DFT results

monoclinic FeP2S4 in C2/m, no. 12 by LDA (remark: doubtful: it includes the strain energy of another functional's geometry) → formation energy -0.24 eV per atom
trigonal SnFe5 in P-3m1, no. 164 by HSE06 (remark: doubtful: it includes the strain energy of another functional's geometry) → formation energy 0.05 eV per atom